DFT results

Hf4CoP (P4/mcc, No. 124); DFT (r2SCAN); E_f: -0.6 eV atom⁻¹
Y4InTe3 (Cmmm, No. 65); r²SCAN+rVV10; ratio of absorption cross-section to particle volume for a small sphere suspended in water at wavelengths of 400 to 700 nm: 20 μm²/μm³; ratio of absorption cross-section to particle volume for a small sphere suspended in water at wavelengths of 700 to 1350 nm: 10 μm²/μm³
CsIrO4 (I41/a); DFT (r2SCAN); separation of the two highest valence bands in the VBM spin channel: 0.02 eV
Cu2InSnS4 (I-42m, No. 121); DFT (r2SCAN); density of states at the Fermi energy: 0.38 per eV per atom
BaRh2B2N (I4/mmm, No. 139); DFT (r2SCAN); E_f: -0.8 eV atom⁻¹
Sr2CrPuO6 (P-1, No. 2); r²SCAN+U shifted to the HSE06 gap; calculated offset of the absorption onset above the band gap: 0.13 eV; optical absorption edge at 10 μm⁻¹ (direct transitions only): 2.80 eV; α at 589 nm (direct transitions only): 0.00 per μm; ideal solar cell efficiency for a 0.5 μm thick absorber with direct absorption only: 9.6 %
Y2ScCu4Ge4 (Immm, No. 71); DFT (r2SCAN); nearest-neighbour Cu–Ge distance: 2.44 Å; nearest-neighbour Sc–Ge distance: 2.86 Å; nearest-neighbour Y–Cu distance: 2.95 Å
CsCrUO6 (P21/c, No. 14); r²SCAN+U; magnitude of the Cr spin magnetic moment with spin-orbit coupling: 0.80 μB
CsFeIO6 (P312); r²SCAN shifted to the HSE06 gap; long-wavelength refractive index: 2.02; electronic part of the relative permittivity (ε_el): 4.09; 589 nm refractive index: 1.89; zero-frequency electronic birefringence Δn(0): 0.313; refractive-index anisotropy at 589 nm: 0.386; optical absorption edge at 1 μm⁻¹ (direct transitions only): 1.79 eV
C10H14CrN2NaO8 (C2/c, No. 15); r²SCAN+rVV10; 44 component of the elastic stiffness tensor in Voigt notation: 9.2 GPa; 55 component of the elastic stiffness tensor in Voigt notation: 17.2 GPa; 66 component of the elastic stiffness tensor in Voigt notation: 10.3 GPa; 15 component of the elastic stiffness tensor in Voigt notation: -2.3 GPa; 25 component of the elastic stiffness tensor in Voigt notation: -5.4 GPa; 35 component of the elastic stiffness tensor in Voigt notation: -1.8 GPa
Li2SiF6 (P42/mnm, No. 136); DFT (r2SCAN); non-SOC r2SCAN band gap: 9.37 eV
Ag4USe5 (I4/m, No. 87); DFT (r2SCAN); E_f: -0.6 eV atom⁻¹
Y3Ir7Si4 (C2/m, No. 12); DFT (r2SCAN); DOS at E_F with SOC: 0.31 per eV per atom; cohesion energy calculated with SO coupling: 6.41 eV atom⁻¹
C8H10Br2CdN6O2 (P-1, No. 2); r²SCAN+rVV10; ⟨V_Bader⟩(Cd): 18.3 Å^3; ⟨V_Bader⟩(C): 7.8 Å^3; ⟨V_Bader⟩(O): 17.2 Å^3; ⟨V_Bader⟩(N): 14.5 Å^3; ⟨V_Bader⟩(H): 4.2 Å^3; ⟨V_Bader⟩(Br): 40.8 Å^3
InBrF2 (C2/m, No. 12); r²SCAN+rVV10; E_f: -2.2 eV atom⁻¹
KZn4P3 (R-3m, No. 166); DFT (r2SCAN); potassium 3p occupation number per atom: 6.0; mean energy of the filled potassium 3p states measured from the valence band edge: -14.69 eV; zinc 3d occupation number per atom: 10; mean energy of the filled zinc 3d states measured from the valence band edge: -7.43 eV; phosphorus 3p occupation number per atom: 4.8; mean energy of the filled phosphorus 3p states measured from the valence band edge: -2.96 eV